Compound & Space group & Case & Method & Remark & E$_v$-referenced 0/-1 charge-state transition energy at -2% biaxial strain in the (001) plane, most favourable orientation [eV] \\
\hline
diamond cubic Si & Fd-3m & N on Si's site next to interstitial O, in its lowest form at each charge & HSE & it may have changed its form & 0.670 \\